Calculated properties

[DFT-LDA] SnGeSi in Pm, neutral Sn-on-Si antisite (next to 2 Ge, 1 Si and 1 Sn), 24-atom cell, from the pure elements (remark: doubtful: it includes the strain energy of another functional's geometry): formation energy = -0.19 eV
[r2SCAN meta-GGA] ScGa2AlO6 (scandium gallium aluminum oxide) in Cm, neutral vacant O site (next to 1 Ga), 30-atom cell, from the pure elements (remark: doubtful: it includes the strain energy of another functional's geometry): formation energy = 5.20 eV